Compound; Symmetry; Functional; Remark; Result
Sc2Pd9Zn; P4/mmm, tetragonal; r²SCAN; -; "absorption cross section per particle volume (C_abs/V) for a small sphere immersed in water, 400 to 700 nm 10 μm²/μm³; absorption cross section per particle volume (C_abs/V) for a small sphere immersed in water, 700 to 1350 nm 6.9 μm²/μm³"
MnCo4; I4/m, tetragonal; r²SCAN; -; "⟨V_Bader⟩(Mn) 10.7 Å^3; ⟨V_Bader⟩(Co) 11.6 Å^3"
Sr4IrIn; C2/c; r²SCAN; -; average volume per atom 35.2 Å³ per atom
La2MgIn; P4/mmm, tetragonal; r²SCAN; -; "d(log moment)/d(log volume) 1.57; bulk modulus (K) 42.5 GPa"
CuAgZn2; P4/mmm, tetragonal; r²SCAN; -; "ωp 8.82 eV; root-mean-square Fermi velocity 13.6 ×10⁵ m/s; ρ·λ 8.85 ×10⁻¹⁶ Ω m²; lowest free-carrier plasma energy 8.32 eV; maximum Drude plasma frequency 9.06 eV; resistivity × MFP along the best axis 8.37 ×10⁻¹⁶ Ω m²"
Y3Mg4Au4; Immm, orthorhombic; r²SCAN; metallic, and in good metals electrons carry most of the heat; "B/G 3.94; speed of longitudinal sound waves 3.54 km/s; shear sound velocity 1.54 km/s; mean acoustic wave velocity 1.74 km/s; ΘD 184 K; minimum lattice contribution to the thermal conductivity 0.47 W/(m K)"
C13H10ClNO; P-1, triclinic; r2SCAN+rVV10; -; "mean net atomic charge of C from Bader analysis 0.13 e; mean net atomic charge of H from Bader analysis 0.12 e; mean net atomic charge of O from Bader analysis -1.24 e; mean net atomic charge of N from Bader analysis -1.32 e; mean net atomic charge of Cl from Bader analysis -0.25 e"
MnNbS5; P21/m, monoclinic; r2SCAN+rVV10; -; "stiffness matrix element C44 28.4 GPa; stiffness matrix element C55 16.7 GPa; stiffness matrix element C66 24.7 GPa; stiffness matrix element C15 -10.3 GPa; stiffness matrix element C25 -1.2 GPa; stiffness matrix element C35 -6.7 GPa"
Bi4O5I2; P21; r²SCAN; -; "E_hull 0.0 meV per atom; energy of cohesion 3.55 eV/atom; density 7.97 g/cm^3; formation energy per atom including spin-orbit coupling -1.036 eV/atom"
Ca2FeAlAsO3; P4/nmm; r²SCAN; metallic, and in good metals electrons carry most of the heat; "B/G 1.60; speed of longitudinal sound waves 6.76 km/s; shear sound velocity 3.95 km/s; mean acoustic wave velocity 4.38 km/s; ΘD 549 K; minimum lattice contribution to the thermal conductivity 1.4 W/(m K)"
YMg2Pd; Cmcm, orthorhombic; r²SCAN; -; compression modulus 64 GPa
Pt2Cu5B; Pbam; r²SCAN; -; "electric field gradient Vzz at B 1.78 ×10²¹ V/m²; EFG asymmetry (B) 0.74; magnitude of the B quadrupole coupling constant 1.75 MHz; frequency of the uppermost B NQR line 0.950 MHz"
SrYSn6; P4/mmm, tetragonal; r²SCAN; -; "Im ε_inter at ħω = 3 eV 9.8; Im ε_inter at ħω = 5 eV 5.9"
Sc6AuGa5; Cmmm, orthorhombic; r²SCAN; -; electronic DOS at the Fermi energy 0.58 per eV per atom
La2FeIrSi4; Amm2, orthorhombic; r²SCAN; -; "d(log moment)/d(log volume) 3.88; bulk modulus (K) 110 GPa"
CeRh2Ge2; I4/mmm; r²SCAN; -; "Ce 5d electron count per atom (filled states) 2.1; occupied Ce 5d band center relative to the Fermi level -2.90 eV; Ce 4f electron count per atom (filled states) 1.1; occupied Ce 4f band center relative to the Fermi level -0.53 eV; Rh 4d electron count per atom (filled states) 8.3; occupied Rh 4d band center relative to the Fermi level -3.15 eV"
NaTmBr4; P2/m, monoclinic; HSE06; 4f levels left out; theoretical energy gap 4.54 eV
C3H6AgClN4; Pnma, orthorhombic; r2SCAN+rVV10; -; "H 1s electron count per atom (filled states) 0.6; centroid of the occupied H 1s PDOS (E_VBM = 0) -5.97 eV; Cl 3p electron count per atom (filled states) 5.7; centroid of the occupied Cl 3p PDOS (E_VBM = 0) -1.99 eV"
Zr6MnSe2; P-62m, hexagonal; r²SCAN; -; "ħω_p (intraband, unscreened) 2.64 eV; lowest bare plasma energy over all polarisations 1.85 eV; lowest-energy plasmon 11.73 eV; solar absorptance of an opaque sample 41 %; visible light transmission (VLT) through a 10 nm film 20 %; bandwidth of hyperbolic dispersion 0.00 eV"
Sr2BeZrS5; Cmc21, orthorhombic; HSE06; -; theoretical energy gap 1.74 eV
Ba4ScWReO12; R3m, rhombohedral; r2SCAN + SOC; -; r2SCAN band gap with spin-orbit coupling 2.25 eV
TiSnS4; P2/m, monoclinic; r2SCAN+rVV10; -; stiffness matrix element C46 2.0 GPa
CoGaCr4S8; F-43m; r2SCAN shifted to the HSE06 gap; -; "direct absorption coefficient at 589 nm 16 per μm; ideal solar cell efficiency for a 0.5 μm thick absorber with direct absorption only 25.7 %"
ordered Ta1.5Nb1.5Ir; R32, rhombohedral; r²SCAN; -; "stiffness matrix element C11 402 GPa; stiffness matrix element C12 154 GPa; stiffness matrix element C13 183 GPa; stiffness matrix element C33 374 GPa; stiffness matrix element C44 152 GPa; stiffness matrix element C14 40.1 GPa"